gas-phase reaction Ru(cyclo[CHCHCHCHN])(EtCp) + Si(OH)(NH2)3 → Ru(cyclo[CHCHCHCHN])(OSi(NH2)3) + EtCpH, second reactant: a molecular model of a silanol on nitride; surface modeled: silicon nitride; EtCpH: 1-ethylcyclopentadiene by PBE0-D3(BJ)//ωB97X-D3(BJ) (remark: not checked against measurements; the new group bends back onto the metal, which a surface may not allow) => ΔH_r(T = 298 K) 201.2 kJ mol⁻¹
sinoite (disilicon dinitride oxide), F replacing O neighboring a Si vacancy defect (F_O–Vac_Si), charge -1, spin 1, about C1 symmetry, nucleus: O with 2 Si at 1.62 to 1.63 Å, 5.27 Å from the atom with the most spin by PBEsol on HSE06 geometries => a_iso(¹⁷O) -1.23 MHz, ¹⁷O dipolar hyperfine coupling T (A∥ = a_iso + 2T) -1.13 MHz, eQV_zz/h at the ¹⁷O nucleus -5.00 MHz, local spin population from Voronoi analysis 0.012 electrons
OSG (SiCOH) with one methyl group per three Si atoms (modeled as Si₃₀C₁₀O₅₅H₃₀), reaction Si-O + H2 → Si-H + H-O of one molecule with one Si-O bond, scission of a representative 1.61 Å bond, with 4 O around the attacked silicon and 2 Si subtending 142° at the leaving oxygen by rev-vdW-DF2 on r²SCAN+rVV10 geometries (remark: the same calculation in r2SCAN+rVV10 missed its lab check on reaction energies; the glass is a bond-switching model) => energy of reaction from the separated gas molecule and glass, negative when energetically favored 1.28 eV
reaction Ni(PF3)4(g) + 2 Al(CH3)2Cl(g) + 3/2 H2(g) → NiAl(s) + Al(CH3)Cl2(g) + 4 PF3(g) + 3 CH4(g) by CCSD(T) with measured sublimation enthalpies and rev-vdW-DF2's formation energy of the solid => enthalpy change of the reaction at 298 K -1.03 eV
HNMe2 adsorbed on amorphous SiO2 with 2.1 OSiMe3 and 2.1 OH per nm², coverage 0.69 per nm², intact by r²SCAN+rVV10 (remark: distant slab atoms move, so it may depend on the cell's size; one small patch, and a learned potential made the glass; the surface is metastable, as it has a lower form) => shortest hydrogen bond donated by surface O-H groups, H···N distance 1.52 Å
bare Ru(0001) surface, reaction [C6H15O3Si]* + HfCp(NMe2)3 → NMe2* + [C6H15O3Si]Hf(C5H5)(NMe2)2* (HfCp(NMe2)3 = (cyclopentadienyl)tris(dimethylamido)hafnium) at a full inhibitor layer of trimethoxy(propyl)silane (bound by Si(nPr)(OMe)3 → SiC6H15O3* + ½ H2; 1.9 per nm²), 1.57 nm² surface unit cell by r²SCAN+rVV10 (remark: an unconfirmed saddle) => transition-state Bader charge of the reacting Ru atom 0.16 e, transition-state Bader charge of the reacting O atom -1.41 e, transition-state Bader charge of the reacting Hf atom 2.35 e, transition-state Bader charge of the reacting N atom -1.08 e
the reaction SiCl4* → SiCl3* + Cl* on Si-terminated PtSi(011) (axes b < a < c) by harmonic transition-state theory on r²SCAN+rVV10//rev-vdW-DF2 (remark: the same calculation in rev-vdW-DF2 missed its lab check on barriers) => log10 of the forward rate constant in s⁻¹ at 200 °C 6.5, log10 of the forward rate constant in s⁻¹ at 300 °C 7.5, log10 of the forward rate constant in s⁻¹ at 400 °C 8.2, log10(k_rev/s⁻¹) at 300 °C, per site at unit coverages -7.5, log10 γ at 300 °C, γ = reaction probability per gas-surface collision -4.7
amorphous InGaZnO₄ with a surface OH density of 6.9 nm⁻², Cl atom (bonded to Ga of the surface; accepting 2 H bonds from O) of reacted SiCl4 (split into Cl3Si (on O) and Cl (on Ga)), at a coverage of 0.86/nm² by PBEsol ΔSCF on r²SCAN+rVV10 geometries (remark: its lab check passed, but had no case like this; one small patch, and a learned potential made the glass; the surface is metastable, as it has a lower form; other products may be lower) => Cl 2p3/2 core-level binding energy (CLBE, from the surface's pre-adsorption vacuum level, aligned to one measured peak) 203.06 eV